compound & symmetry & system & functional & remark & result \\
\hline
tetragonal BiAgF4 & I41/amd & +2.4% biaxial strain in the (001) plane & PET-MAD-S 1.6 (machine-learned potential) & - & minimum optical phonon frequency ω_min at the Γ point (imaginary modes negative) 32.69 1/cm \\
Ba2AuCuAl6 & R-3m & - & OFR2 & doubtful: it includes the strain energy of another functional's geometry & enthalpy of formation -0.3 eV/atom \\
tetragonal AlZnTa & P4/nmm & - & GGA-PBEsol & - & bulk modulus K 126 GPa \\
Ni2PtMn & P4/mmm & on the lattice of Ni2PtPd & GGA-PBEsol & - & density of electronic states g(E) within roughly 0.2 eV on either side of the Fermi level 1.100 states/eV per atom; average vF 2.633 10⁵ m/s; spin polarisation in the vicinity of the Fermi level 12.14 %; maximum local spin moment 3.468 Bohr magnetons \\
cubic CrTa3 & Pm-3n & - & rMS-RPBEl & - & calculated E_gap 0.0 eV \\
tetragonal BaSe3 & P4/mbm & - & PET-OMat-S+D3(BJ) (machine-learned potential) & - & minimum optical phonon frequency ω_min at the Γ point (imaginary modes negative) -89.74 1/cm \\
rhombohedral Be4CdS4Se & R3m & - & r²SCAN & - & V/N 17 A^3/atom \\
tetragonal Ga2Ru & P4/mmm & - & PET-OMat-S (machine-learned potential) & - & bulk modulus K 118 GPa \\